Computed values

[LDA] TiPd2 (I4/mmm), (001) surface, 17.2 Å film: work function = 5.0 eV
[HSE06] Mg5Bi (P-62m), (10-10) surface, 9.6 Å film: work function = 3.5 eV